Calculated properties

single Zr adatom at a close-packed step on vicinal Rh(100)
functional: transition-state theory on r2SCAN+rVV10 with PBEsol's prefactor
remark: this method missed its lab check on barriers; the program warned about an electronic state; the slab's magnetism may be an artefact; the prefactor is assumed, and may be tenfold off
rate constant k(25 °C) per path for descent of the step by the exchange mechanism: 0.0028 s⁻¹
rate constant k(100 °C) per path for descent of the step by the exchange mechanism: 2.7 s⁻¹
rate constant k(250 °C) per path for descent of the step by the exchange mechanism: 6900 s⁻¹
rate constant k(400 °C) per path for descent of the step by the exchange mechanism: 540000 s⁻¹

isolated Ru adatom at the A step of stepped Re(0001) (square microfacet)
functional: transition-state theory on PBEsol with r2SCAN+rVV10's prefactor
remark: the same calculation in r2SCAN+rVV10 missed its lab check on barriers; the prefactor is assumed, and may be tenfold off
rate constant k(25 °C) per path for descent of the step by the exchange mechanism: 0.52 s⁻¹
rate constant k(100 °C) per path for descent of the step by the exchange mechanism: 200 s⁻¹
rate constant k(250 °C) per path for descent of the step by the exchange mechanism: 190000 s⁻¹
rate constant k(400 °C) per path for descent of the step by the exchange mechanism: 8.2e+06 s⁻¹

single W adatom at a close-packed step on vicinal Ir(100)
functional: transition-state theory on PBEsol with r2SCAN+rVV10's prefactor
remark: the same calculation in r2SCAN+rVV10 missed its lab check on barriers; the adatom is metastable, as it's lower once it enters or rearranges the surface; the prefactor is assumed, and may be tenfold off
rate constant k(25 °C) per path for descent of the step by the exchange mechanism: 5.9e-09 s⁻¹
rate constant k(100 °C) per path for descent of the step by the exchange mechanism: 8.2e-05 s⁻¹
rate constant k(250 °C) per path for descent of the step by the exchange mechanism: 4.3 s⁻¹
rate constant k(400 °C) per path for descent of the step by the exchange mechanism: 1800 s⁻¹

adsorbed Sn monomer at a type-B step (triangular microfacet) on Cu(111)
functional: transition-state theory on r2SCAN+rVV10
remark: this method missed its lab check on barriers; the prefactor is assumed, and may be tenfold off
rate constant k(25 °C) per path for descent of the step by the exchange mechanism: 2.9e+10 s⁻¹